First-principles data

Compound, Space group, Functional, K0 [GPa]
Tl4CdHgSe4, P2/m, DFT-PBEsol, 19